DFT results

Within SevenNet-0 (machine-learned potential), Ba3ZrSn2O9 (No. 65) (-2.25% biaxial strain in the (001) plane) is found to have a strain energy of 14.56 meV atom⁻¹ and an average in-plane stress (tensile positive) of -7.222 GPa. Within PBE+D3(BJ), ordered Hf0.75Zr0.25Se2 (No. 12) (-2.4% biaxial strain in the (100) plane) is found to have a strain energy of 12.65 meV atom⁻¹ and an average in-plane stress (tensile positive) of -3.416 GPa. WMoAl10 (P312) (-0.5% uniaxial strain along [1-100]) was studied in PET-MAD-S 1.6 (machine-learned potential), where its strain energy equals 0.231 meV atom⁻¹ and its σ (uniaxial, tension positive) equals -1.019 GPa. CoPdNi2Si8 (Cm) (-0.8% biaxial strain in the (001) plane) was studied in MACE-MPA-0 (machine-learned potential), where its strain energy equals 0.916 meV atom⁻¹ and its average in-plane stress (tensile positive) equals -1.296 GPa. Within PBE+D3(BJ), Cu2ZnSnS4 (No. 82) (+2% biaxial strain in the (001) plane) is found to have a strain energy of 3.105 meV atom⁻¹ and an average in-plane stress (tensile positive) of 1.443 GPa. zinc-blende GaBi (F-43m) (+1.6% uniaxial strain along [001]) was studied in PBEsol+D3(BJ), where its strain energy equals 0.895 meV atom⁻¹ and its σ (uniaxial, tension positive) equals 0.632 GPa. Within rigid-ion Morse (force field), ordered Sn0.25Ge0.75O2 (No. 65) (-2.4% uniaxial strain along [010]) is found to have a strain energy of 8.842 meV atom⁻¹ and a σ (uniaxial, tension positive) of -12.07 GPa. Ba2HfTe4 (No. 139) (+1.6% biaxial strain in the (001) plane) was studied in PET-OMat-S (machine-learned potential), where its strain energy equals 4.070 meV atom⁻¹ and its average in-plane stress (tensile positive) equals 1.027 GPa. Within r²SCAN, In3GaTe2Se2 (No. 22) (-1% uniaxial strain along [001]) is found to have a strain energy of 0.373 meV atom⁻¹ and a σ (uniaxial, tension positive) of -0.355 GPa. Si5C3 (No. 8) (-1.6% biaxial strain in the (001) plane) was studied in GFN1-xTB (tight binding), where its strain energy equals 6.337 meV atom⁻¹ and its average in-plane stress (tensile positive) equals -4.444 GPa. TiTa (No. 65) (+3% uniaxial strain along [100]) was studied in MACE-MPA-0 (machine-learned potential), where its strain energy equals -0.199 meV atom⁻¹ and its σ (uniaxial, tension positive) equals 0.062 GPa. gamma-MgH2 (No. 60) (+2% biaxial strain in the (001) plane, other dimensions held) was studied in SevenNet-l3i5 (machine-learned potential), where its strain energy equals 2.587 meV atom⁻¹ and its average in-plane stress (tensile positive) equals 2.004 GPa.